Calculated properties

| crystal | space group | system | theory | remark | highest zone-center phonon frequency [cm-1] |
|---|---|---|---|---|---|
| Ga6N5P | P3m1 | - | GFN1-xTB (tight binding) | without LO-TO splitting | 471 |
| Pb3Ti2SnO9 | Pm | - | MACE-MPA-0 (machine-learned potential) | without LO-TO splitting | 814 |
| SrAl2ZrO6 | P4/mmm, no. 123 | - | DFT (PBE) | without LO-TO splitting | 808 |
| HgZnSeTe | Pmm2, no. 25 | - | PBE+D3(BJ) | without LO-TO splitting | 168 |
| HfZrO4 | P-4m2, no. 115 | (001)-plane biaxial strain: +1.6% | DFT (PBEsol) | without LO-TO splitting | 642 |
| TiMo | Cmmm, no. 65 | [100], [010] shear strain component = +2.4% | DFT (PBEsol) | without LO-TO splitting | 238 |
| CoNiGeSi | Pm, no. 6 | - | PET-OMat-S (machine-learned potential) | without LO-TO splitting | 378 |
| CdZnSeTe | R3m, no. 160 | (10-10) plane strained biaxially by +2.4%, remaining dimensions unchanged | DFT (PBE) | without LO-TO splitting | 157 |